gas-phase reaction BH2OC(CF3)(CHC(CF3)(O)) → BHOC(CF3)(CHC(CF3)(O)) + H by a collision-limit estimate on ωB97M-V//PBE0-D3(BJ) with Lindemann falloff (remark: not checked against measurements) -> decadic logarithm of the maximum rate coefficient in s⁻¹ at 300 °C in 100 Pa of N2 -0.6
gas-phase reaction SiI3OCH(CH2N(CH3)2)(CH3) → SiI2OCH(CH2N(CH3)2)(CH3) + I by a collision-limit estimate on ωB97M-V//PBE0-D3(BJ) with Lindemann falloff (remark: not checked against measurements) -> decadic logarithm of the maximum rate coefficient in s⁻¹ at 300 °C in 100 Pa of N2 -5.6
gas-phase reaction cyclo[C(CH3)CH2CH2CHCHCH] → cyclo[C(CH3)CHCH2CHCHCH] + H by a collision-limit estimate on r2SCAN-D4//PBE0-D3(BJ) with Lindemann falloff (remark: not checked against measurements) -> decadic logarithm of the maximum rate coefficient in s⁻¹ at 300 °C in 100 Pa of N2 -9.8
gas-phase reaction HCOOH → COOH + H by a collision-limit estimate on CCSD(T)//PBE0-D3(BJ) with Lindemann falloff (remark: not checked against measurements) -> decadic logarithm of the maximum rate coefficient in s⁻¹ at 300 °C in 100 Pa of N2 -23.6
the gas-phase reaction Ti(CH3CH(CH3)O)4 → Ti(CH3CH(CH3)O)3 + CH3CH(CH3)O by a collision-limit estimate on ωB97M(2)//PBE0-D3(BJ) with Lindemann falloff (remark: not checked against measurements) -> decadic logarithm of the maximum rate coefficient in s⁻¹ at 300 °C in 100 Pa of N2 -15.1
gas-phase reaction Al(CH3)2Cp → Al(CH3)2 + Cp by a collision-limit estimate on CCSD(T)//PBE0-D3(BJ) with Lindemann falloff (remark: not checked against measurements) -> decadic logarithm of the maximum rate coefficient in s⁻¹ at 300 °C in 100 Pa of N2 -10.8
gas-phase reaction AlBrCl2 → AlCl2 + Br by a collision-limit estimate on r2SCAN-D4//PBE0-D3(BJ) with Lindemann falloff (remark: not checked against measurements) -> decadic logarithm of the maximum rate coefficient in s⁻¹ at 300 °C in 100 Pa of N2 -23.2
gas-phase reaction SiI3N(CH3)2 → SiI3NCH3 + CH3 by a collision-limit estimate on PBE0-D3(BJ) with Lindemann falloff (remark: not checked against measurements; a structure keeps a stray imaginary mode) -> decadic logarithm of the maximum rate coefficient in s⁻¹ at 300 °C in 100 Pa of N2 -12.2